DFT results

Within PW91, orthorhombic Ag4In in Ccce (remark: doubtful: it includes the strain energy of another functional's geometry) is found to have an E_f of 0.07 eV atom⁻¹.

orthorhombic TiVSi4 in F222 was studied in PET-OMat-S (machine-learned potential), where its E_f equals -0.52 eV atom⁻¹.